MgO, (001) slab, film 10.6 angstroms in thickness by PBE+D3 => electron affinity 1.6 eV [experimental value: MgO (rocksalt, Fm-3m): electron affinity = 0.85 eV (300 K)]
BiBr3, 2D form by LDA => electron affinity 4.7 eV
alpha-CsCl in Pm-3m, (110) surface, 11.5 Å film by r2SCAN => electron affinity 0.5 eV
3R-MoS2 in R3m, rhombohedral, 2D form, 1-layer-thick film by HSE06@PBE => electron affinity 3.7 eV [experimental value: MoS2 (P63/mmc): electron affinity = 4 eV]
Pb6S5Se in P2/m, monoclinic, (110) slab, film 7.4 angstroms in thickness by BLYP => electron affinity 3.7 eV
ordered Hf0.5Zr0.5PI0.75Cl0.25, 2D form by HSE06@PBE (remark: doubtful: the step to a band edge, which was taken from another method's bands, may not hold here) => electron affinity 3.9 eV
WSeTe, P substituting for Se in a sheet, 1 in 12 by PBE (remark: doubtful) => electron affinity 4.9 eV
Hf2MgO5 in Cmcm, orthorhombic, (001) slab, film 15.5 angstroms in thickness by PBE => electron affinity 1.6 eV
MgGeN2 in P3m1, trigonal, (11-20) slab, film 8.1 angstroms in thickness by PBE => electron affinity 4.2 eV
SnBiSbTe4 in R3m, sheet, 2 layers by HSEsol (remark: doubtful) => electron affinity 4.5 eV
SnPb4S4Se in I4mm, tetragonal, (100) slab, film 8.5 angstroms in thickness by HSEsol => electron affinity 3.3 eV
α-quartz GeO2 in P3_221, trigonal, (0001) slab, film 5.7 angstroms in thickness by r2SCAN => electron affinity 5.8 eV
BiSbSeTe2 in R3m, sheet, 1 layer by PBE+D3(BJ) (remark: doubtful) => electron affinity 4.7 eV
ZrHf2Se6 in C2/m, monoclinic, 2D form, 1-layer-thick film by LDA => electron affinity 5.4 eV
ordered Ga0.5Al0.5Te in P3m1, trigonal, 2D form, N = 2 layers by PBE+D3 => electron affinity 3.9 eV
Y3C2I in P-3m1, (11-20) surface, 7.5 Å film by r2SCAN => electron affinity 2.2 eV